Computed values

- conversion of adsorbed N2H4 to adsorbed NH2NH plus adsorbed hydrogen on Ru(0001) covered beforehand by 2.0 TMM per nm², 1.02 nm² cell, tmm: trimethylenemethane: r²SCAN+rVV10//rev-vdW-DF2 (remark: not checked against measurements) surface reaction energy ΔE, each adsorbate in its own cell -1.01 eV